Computed values

AgIn$_{2}$Po$_{3}$At [P1] by GGA-PBEsol => a 4.569 angstrom, lattice parameter b 7.781 angstrom, unit-cell edge length c 7.979 angstrom
Ge7Si [P21/m], B substituting for Si, 1 in 4 by r²SCAN => a 9.409 angstrom, lattice parameter b 3.932 angstrom, unit-cell edge length c 9.432 angstrom, mean distance between the dopant and its 4 nearest neighbours 2.128 angstrom, relative variation of the volume per atom -2.814 %
Ta$_{3}$WCu$_{4}$Al$_{4}$ [Cm], Hf$_\text{Ta}$ (next to 7 Al, 5 Cu, 1 Ta and 3 W), 1 out of 9 by r²SCAN => a 8.491 angstrom, lattice parameter b 5.015 angstrom, unit-cell edge length c 8.002 angstrom, mean distance between the dopant and its 16 nearest neighbours 2.947 angstrom, relative variation of the volume per atom 0.804 %
Ti$_{4}$Mo$_{2}$Si$_{5}$ [C2/c], C$_\text{Si}$ (next to 4 Mo, 2 Si and 4 Ti), 1 out of 20 by r²SCAN => a 9.164 angstrom, lattice parameter b 16.40 angstrom, unit-cell edge length c 4.997 angstrom, mean distance between the dopant and its 10 nearest neighbours 2.564 angstrom, relative variation of the volume per atom -1.336 %